Computed values

## V_P near the interface of HfO2 with the In-terminated (001) face of InP, 2.0 Å into the InP from interface 2, the lower cation-terminated (001) face of InP against HfO2, at a site bonded to 4 In
HISS results
remark: one site in one model; includes a wider rearrangement of the stack; the same calculation in HSE06 missed its lab check
trap energy ET − EV for the +1/0 transition, with respect to the InP valence band: 1.35 eV
trap energy ET − EV for the 0/-1 transition, with respect to the InP valence band: 1.45 eV

## V_P near the interface of Al2O3 with the In-terminated (001) face of InP, d = 2.0 Å into InP, measured from interface 1 (Al2O3 on the upper, cation-terminated (001) face of InP)
HISS results
remark: one site in one model; a metastable level in HSE06; the same calculation in HSE06 missed its lab check
trap energy ET − EV for the +3/+2 transition, with respect to the InP valence band: 0.73 eV